{"formula": "monoclinic LaLuNb2O8", "sg": "Cm, #8", "case": "+2% biaxial strain in the (001) plane", "xc": "PBEsol", "remark": "without LO-TO splitting", "ω_max(Γ) [cm-1]": 849}
{"formula": "rhombohedral Sc2GeSe", "sg": "R-3m, #166", "case": "+3.38% shear strain between [0001] and [1-100]", "xc": "HISS", "remark": "without LO-TO splitting", "ω_max(Γ) [cm-1]": 280}